Computed values

Q: What does r2SCAN+rVV10 give for Hf$_{0.5}$Zr$_{0.5}$O$_{2}$ + 6.25 at.% Y + 3.12 at.% W (cation basis), orthorhombic Pbca, antipolar (stress-free, one quasi-random Zr15Hf14Y2WO64 cell)?
A: The Y effective coordination number is 6.9, the average bond distance of Y to its bonded neighbors is 2.265 Å, the Hf effective coordination number is 6.8, the average bond distance of Hf to its bonded neighbors is 2.135 Å, the Zr effective coordination number is 6.8 and the average bond distance of Zr to its bonded neighbors is 2.147 Å.

Q: What does r2SCAN+rVV10 give for antipolar orthorhombic (Pbca) HfO2 with Y on 12.5% of the cation sites and compensating vacancies on 3.12% of the O sites, with the dopants clustered on neighbouring sites (stress-free, Hf28Y4O62 cell)?
A: The Y effective coordination number is 6.4, the average bond distance of Y to its bonded neighbors is 2.271 Å, the Hf effective coordination number is 6.5, the average bond distance of Hf to its bonded neighbors is 2.123 Å, the O effective coordination number is 3.4 and the average bond distance of O to its bonded neighbors is 2.134 Å.

Task: estimate the r2SCAN+rVV10 result for polar orthorhombic Hf$_{0.5}$Zr$_{0.5}$O$_{2}$ (space group Pca2_1) with 6.25% of the cations replaced by Y and 6.25% by P (stress-free, one quasi-random Hf14Zr14Y2P2O64 cell).
Answer: Y effective coordination number 6.3, average bond distance of Y to its bonded neighbors 2.247 Å, Hf effective coordination number 6.4, average bond distance of Hf to its bonded neighbors 2.120 Å, Zr effective coordination number 6.4 and average bond distance of Zr to its bonded neighbors 2.135 Å

Task: estimate the r2SCAN+rVV10 result for polar orthorhombic Hf$_{0.5}$Zr$_{0.5}$O$_{2}$ (space group Pca2_1) with 3.12% of the cations replaced by Y and 3.12% by P (stress-free, one quasi-random Hf15Zr15YPO64 cell).
Answer: Y effective coordination number 6.7, average bond distance of Y to its bonded neighbors 2.265 Å, Hf effective coordination number 6.6, average bond distance of Hf to its bonded neighbors 2.124 Å, Zr effective coordination number 6.6 and average bond distance of Zr to its bonded neighbors 2.141 Å

Q: What does r2SCAN+rVV10 give for polar orthorhombic HfO$_{2}$ (space group Pca2_1) with 6.25% of the cations replaced by Y and 6.25% by Nb (clamped to the polar phase's (001) plane at -2% biaxial strain, in its own lowest orientation, one quasi-random Hf28Y2Nb2O64 cell)?
A: The Y effective coordination number is 6.8, the average bond distance of Y to its bonded neighbors is 2.254 Å, the Hf effective coordination number is 6.7, the average bond distance of Hf to its bonded neighbors is 2.130 Å, the Nb effective coordination number is 6.5 and the average bond distance of Nb to its bonded neighbors is 2.043 Å.